Simulation summary

Crystal  Symmetry  Case  measured  Method  Remark  Result
TeSe2  C2  -3% uniaxial strain along [010], other dimensions held  -  PET-OMat-S+D3(BJ) (machine-learned potential)  doubtful: it relaxed to a cell whose proportions differ from the given one's by over 8%; without LO-TO splitting  highest zone-center phonon 180 cm⁻¹
Zn4SeS3F4  P1  -  -  r2SCAN+D3(BJ)  doubtful: it includes the strain energy of another functional's geometry  formation energy -1.5 eV per atom
Y2C3N6  C2/m  -  -  r2SCAN  -  calculated smallest direct gap 2.967 eV
Ca2Co3Pt  R-3m  -  -  HSE06  doubtful: the run may have ended in a false, metastable or unconverged electronic or spin state  lowest optical phonon at the zone centre (negative if imaginary) 98.34 cm⁻¹
HfScInAl  I4/mmm  -  -  PET-OMat-S (machine-learned potential)  -  shear modulus (Hill average) 42.46 GPa; Young's modulus (Hill average) 108.9 GPa; elastic constant C11 132.9 GPa; elastic constant C12 51.58 GPa; elastic constant C13 66.52 GPa; elastic constant C33 115.3 GPa
SnSTe  P-3m1  -  -  r2SCAN+rVV10  without LO-TO splitting  highest zone-center phonon 303 cm⁻¹
AsSeCl  P3m1  +3% biaxial strain in the (0001) plane  -  r2SCAN+D4  -  energy relative to the unstrained cell 13.26 meV/atom; mean in-plane stress, positive in tension 2.898 GPa
NiRu  Pm-3m  on the lattice of NiMn  -  r2SCAN  without LO-TO splitting  highest zone-center phonon 211 cm⁻¹
Ti3WPd2  Cmmm  at 1.5 GPa  -  SG4  -  volume 15 Å³ per atom
TiSiC2  P3m1  -3% uniaxial strain along [0001], other dimensions held  -  HSE06  -  calculated smallest direct gap 1.730 eV; energy relative to the unstrained cell 7.619 meV/atom; uniaxial stress, positive in tension -6.363 GPa
In3BSbAs3  Amm2  -  -  LDA  -  formation energy 0.1 eV per atom
SrZn3  R-3m  -  -  PBEsol  -  density of states within about 0.2 eV of the Fermi level 0.487 states/eV per atom; mean Fermi velocity 6.638 10⁵ m/s; shear modulus (Hill average) 24.34 GPa; Young's modulus (Hill average) 62.34 GPa; elastic constant C11 118.1 GPa; elastic constant C12 33.86 GPa
ordered In0.6Ga0.4Sb  I-4m2  -  -  WC  doubtful: it includes the strain energy of another functional's geometry  formation energy -0.1 eV per atom
ZnY3C  Pm-3m  -  -  LDA  doubtful: the average over energy may be far from the value at the Fermi level itself, and can even change the other way  density of states within about 0.2 eV of the Fermi level 1.368 states/eV per atom
Cs2SnTeO6  R3  -  -  SevenNet-l3i5 (machine-learned potential)  -  elastic constant C44 17.82 GPa; Poisson's ratio (Hill average) 0.254; longitudinal speed of sound in a polycrystal 3.605 km/s; transverse speed of sound in a polycrystal 2.070 km/s; elastic Debye temperature 250.8 K
AgLaSn  I4/mmm  -  -  HSE06  doubtful: it includes the strain energy of another functional's geometry  formation energy -0.6 eV per atom
Ba3B2Ti3O12  P-62m  -  -  r2SCAN+D3(BJ)-ATM  -  formation energy -3.3 eV per atom
Hf2NbMo3  R-3m  -  -  r2SCAN  -  volume 18 Å³ per atom
LiI  P-3m1  +0.5% uniaxial strain along [1-100]  unstrained LiI (NaCl structure, Fm-3m): band gap 6.1 eV  r2SCAN  -  calculated band gap 4.9 eV
Ca2PdInN  P4/mmm  -  -  PET-OMat-S (machine-learned potential)  without LO-TO splitting  highest zone-center phonon 411 cm⁻¹
ordered HfTe0.75Se0.25  C2  -  -  PBEsol  -  formation energy -0.8 eV per atom
Ca2NiPd  Fm-3m  on the lattice of Ca2PtPd  -  HSE06  -  calculated band gap 0.0 eV
ordered AlP0.25As0.25Sb0.5  Pmm2  -  -  mTASK  -  hole mass (harmonic mean over directions) 0.299 m_e
PbTe  P63/mmc  +1.6% uniaxial strain along [11-20]  -  SevenNet-l3i5 (machine-learned potential)  -  energy relative to the unstrained cell 0.940 meV/atom; uniaxial stress, positive in tension 0.529 GPa